Computed values

Task: estimate the LAK on r2SCAN geometries result for an In atom (neighbours O at 2.10, 2.10, 2.16, 2.17, 2.21 and 2.45 Å; nearest metal Ga at 3.06 Å; 5.3 Å from the defect) at an O vacancy holding one H (charge 0; as H on metal; the missing O was bonded to 2 In, 1 Ga and 1 Zn; nearest metals In at 1.9 Å, In at 2.1 Å, Zn at 2.2 Å, Ga at 3.3 Å and Ga at 3.4 Å) in InGaZnO4 in the amorphous phase (remark: not checked against measurements; a learned potential made the glass; it may ionize in a larger cell; the isotropic part lacks core polarization; this form is never the stable one in HSE06).
Answer: A_iso(¹¹⁵In) 102 MHz, principal hyperfine parameter Aii of ¹¹⁵In (smallest in magnitude) 100 MHz, principal ¹¹⁵In hyperfine coupling constant of intermediate magnitude 100 MHz and principal hyperfine parameter Aii of ¹¹⁵In (largest in magnitude) 105 MHz